Within GGA-PBE, HfNb2CN2 (P-3m1) is found to have a density of 9.902 g/cm³, a mean distance to the nearest neighbour of 2.214 Å, a lattice constant a of 3.179 Å, a lattice constant c of 7.746 Å and a mean distance from the Hf site to its 6 nearest neighbours of 2.229 Å.